Simulation summary

rVV10 gives GaSb3Se4Te2 in R3m a formation energy of -0.19 eV per atom. PBEsol predicts that orthorhombic Ag3Cu3Mo2 in Amm2 has a formation energy of 0.58 eV per atom. MS2 gives NaLiCuPS4 in I-4 (remark: doubtful: it includes the strain energy of another functional's geometry) a formation energy of -0.76 eV per atom. PBEsol gives Ta3W6NbMo2 in Immm a formation energy of -0.11 eV per atom. LDA predicts that rhombohedral ordered CrTe1.25Se0.75 in R3 (remark: doubtful: it includes the strain energy of another functional's geometry) has a formation energy of -0.04 eV per atom. optPBE-vdW gives tetragonal As2CuSn in I-42d a formation energy of 0.00 eV per atom. r2SCAN predicts that cubic KN2P in Fd-3m has a formation energy of -0.67 eV per atom. r2SCAN gives MgTa2C in R3m a formation energy of -0.36 eV per atom. PBEsol predicts that tetragonal GaMnNb in I4mm has a formation energy of -0.15 eV per atom. r2SCAN+SOC gives cubic Ta3Te in Pm-3n a formation energy of 0.05 eV per atom. optB88-vdW predicts that rhombohedral InNTi2 in R-3m (remark: doubtful: it includes the strain energy of another functional's geometry) has a formation energy of -1.15 eV per atom. TPSS predicts that monoclinic Al2AsGa2N3 in Cm (remark: doubtful: it includes the strain energy of another functional's geometry) has a formation energy of -0.50 eV per atom. PET-OMat-S (machine-learned potential) predicts that tetragonal CoMn4PdTa6 in I4/mmm has a formation energy of -0.19 eV per atom. HSE06 predicts that triclinic Al2Cu2S2SeTe in P1 has a formation energy of -0.79 eV per atom. PBEsol gives cubic Cs2GaH6Na in Fm-3m a formation energy of -0.19 eV per atom. MACE-MPA-0 (machine-learned potential) predicts that KCd2InSe4 in I-42m has a formation energy of -0.71 eV per atom. SevenNet-0 (machine-learned potential) predicts that orthorhombic N2OScTa in Ima2 (remark: doubtful) has a formation energy of -1.88 eV per atom. optB88-vdW gives Hf4PtS6Se4 in P3m1 (remark: doubtful: it includes the strain energy of another functional's geometry) a formation energy of -1.39 eV per atom. r2SCAN+SOC predicts that Rh4SiP in R-3m has a formation energy of -0.80 eV per atom. PBEsol gives GaAsO3 in R3m a formation energy of -1.51 eV per atom. PBEsol predicts that rhombohedral Mg2O6SbY in R3 has a formation energy of -2.56 eV per atom. SCAN gives KAlS2 in R-3m (remark: doubtful: it includes the strain energy of another functional's geometry) a formation energy of -1.41 eV per atom. r2SCAN predicts that rhombohedral Na7O6Sb in R3 has a formation energy of -1.59 eV per atom. PBEsol gives monoclinic BCSc4 in P2/m a formation energy of -0.24 eV per atom. PBEsol gives tetragonal AuInSn2 in P4/mmm a formation energy of 0.00 eV per atom. TPSS predicts that triclinic ordered Si0.625Ge0.375 in P1 (remark: doubtful: it includes the strain energy of another functional's geometry) has a formation energy of 0.16 eV per atom. LDA gives trigonal MgPb7SSe7 in P3m1 (remark: doubtful: it includes the strain energy of another functional's geometry) a formation energy of -0.42 eV per atom. PET-MAD-S 1.6 (machine-learned potential) gives hexagonal CaPdTe in P-6m2 a formation energy of -1.21 eV per atom. HSE06 gives orthorhombic AlMoNiTi in Cmm2 a formation energy of -0.32 eV per atom. SevenNet-0 (machine-learned potential) gives triclinic HfO6Pb2Zr in P1 a formation energy of -2.54 eV per atom. r2SCAN gives monoclinic Cu4GeS8SiZn2 in Pm a formation energy of -0.64 eV per atom. PBEsol gives orthorhombic HgS2Se2Zn3 in Amm2 a formation energy of -0.58 eV per atom.